HgGa2Te4 (I-42m): theory against experiment

Lattice constant c. Calculations give 12.64 Å with r2SCAN meta-GGA. Measurements give 12.037 Å (β).

Lattice constant a. Calculations give 5.992 Å with r2SCAN meta-GGA. Experiment gives 6.025 Å (β).